DFT results

CaCdO₈Ti₄ (Amm2); r2SCAN; average DOS within approximately ±0.4 eV of the Fermi level 0.415 states/eV per atom
CGe₃Si₂ (P3m1), under biaxial strain of -2% in the (101̄0) plane; r2SCAN; average DOS within approximately ±0.4 eV of the Fermi level 0.106 states/eV per atom; strain-induced change in total energy 10.54 meV/atom; average of the two in-plane principal stresses (tension taken as positive) -4.723 GPa
Co₃GeTi₂ (P6₃/mmc), at the lattice parameters of Hf₂Co₃Ge; HSE06; average DOS within approximately ±0.4 eV of the Fermi level 0.655 states/eV per atom
Ga₂GeMn₅ (I4̄m2), under biaxial strain of +2% in the (001) plane, other dimensions fixed; PBEsol (remark: not the ground state); average DOS within approximately ±0.4 eV of the Fermi level 1.011 states/eV per atom; max. atomic spin moment ms 2.717 μB; strain-induced change in total energy 8.377 meV/atom; average of the two in-plane principal stresses (tension taken as positive) 5.319 GPa
CoPtTiZn (I4̄m2); PBEsol+SOC; average DOS within approximately ±0.4 eV of the Fermi level 0.568 states/eV per atom; max. atomic spin moment ms 1.105 μB; largest orbital moment magnitude on any atom 0.026 μB
Al₂Ge₄Mn₆Sc (P6̄m2), in the ferromagnetic phase; WC; average DOS within approximately ±0.4 eV of the Fermi level 0.763 states/eV per atom; spin polarisation near the Fermi level 35.42 %; max. atomic spin moment ms 1.680 μB
Co₄GeSiY₂ (Amm2), AFM, alternating (100) planes; PBEsol; average DOS within approximately ±0.4 eV of the Fermi level 0.738 states/eV per atom; spin polarisation near the Fermi level -8.97 %; max. atomic spin moment ms 0.295 μB; relative energy (reference: run with ferromagnetic initial moments) 0.02 meV per Co atom
CrTi5MoN7 (R3m), on the lattice of CrTi5HfN7; PBEsol; average DOS within approximately ±0.4 eV of the Fermi level 0.472 states/eV per atom; spin polarisation near the Fermi level 1.37 %; max. atomic spin moment ms 2.004 μB
BIn₅N₅P (Cm); r2SCAN; average DOS within approximately ±0.4 eV of the Fermi level 0.036 states/eV per atom
Mn₅Pt (Cmmm); HSE06; average DOS within approximately ±0.4 eV of the Fermi level 0.372 states/eV per atom; max. atomic spin moment ms 3.996 μB
Al₃Ga₄N₃Sb₄ (R3m); LDA; average DOS within approximately ±0.4 eV of the Fermi level 0.262 states/eV per atom
Fe₃PdPt₂ (Imma), without spin polarization; PBEsol; average DOS within approximately ±0.4 eV of the Fermi level 1.988 states/eV per atom; ΔE relative to the FM-initialized calculation 583.9 meV per Fe atom
W5Se8 (C2/m); r2SCAN; average DOS within approximately ±0.4 eV of the Fermi level 0.493 states/eV per atom
CrCu₉Sc₂ (P4/mmm); PBEsol; average DOS within approximately ±0.4 eV of the Fermi level 0.658 states/eV per atom; spin polarisation near the Fermi level -0.46 %; max. atomic spin moment ms 3.396 μB
BiIn₂IrO₈ (Cmmm), under biaxial strain of +1.6% in the (001) plane; vdW-DF2; average DOS within approximately ±0.4 eV of the Fermi level 0.263 states/eV per atom; spin polarisation near the Fermi level 14.62 %; max. atomic spin moment ms 0.824 μB
CMo₂ (Pbcn); HISS; average DOS within approximately ±0.4 eV of the Fermi level 0.397 states/eV per atom